formula & system & functional & remark & intensity-weighted ⟨ν̃_harm⟩ [1/cm] \\
\hline
α-cristobalite SiO$_2$(101) with a single-silanol density of 4.9 nm⁻² & band of the antisymmetric N-C stretch of CH3 bonded to N (3 modes per cell) at the reacting site after the step Zn-O-H* + Hf(NMe2)4 → Zn-O-Hf(NMe2)3* + HNMe2 (earlier: ZnMe2 binds at O-H and loses Me as CH4, then H2O replaces the grafted group's Me with OH, releasing CH4), 1.6 nm² cell & rev-vdW-DF2 & such values missed their lab check in r2SCAN+rVV10; the product may have lower forms & 1143 \\